Computed values

the conversion of adsorbed Ir(CH2CHCH2)2 and adsorbed oxygen into adsorbed Ir(CH2CHCH2) and adsorbed CH2CH(CH2)O on Ir(211) was studied in harmonic transition-state theory on r2SCAN+rVV10//rev-vdW-DF2 (remark: the same calculation in rev-vdW-DF2 missed its lab check on barriers; only an estimate, as no saddle converged), where its log10 of the forward rate constant in s⁻¹ at 200 °C, per site at unit coverages equals -16.1, its log10 of the forward rate constant in s⁻¹ at 300 °C, per site at unit coverages equals -10.9, its log10 of the forward rate constant in s⁻¹ at 400 °C, per site at unit coverages equals -7.2 and its common logarithm of the rate constant of the back reaction in s⁻¹ per site, at 300 °C and unit coverages equals -2.3. the conversion of adsorbed CH2CH and adsorbed oxygen into adsorbed C2H2 and adsorbed OH on Ru(10-11) was studied in harmonic transition-state theory on RPBE//rev-vdW-DF2, where its log10 of the forward rate constant in s⁻¹ at 200 °C, per site at unit coverages equals 3.3, its log10 of the forward rate constant in s⁻¹ at 300 °C, per site at unit coverages equals 5.0, its log10 of the forward rate constant in s⁻¹ at 400 °C, per site at unit coverages equals 6.2 and its common logarithm of the rate constant of the back reaction in s⁻¹ per site, at 300 °C and unit coverages equals 5.2.